r2SCAN predicts that MoHf3C4 (I4/mmm) has a mean atomic volume of 11.9 Å3/atom.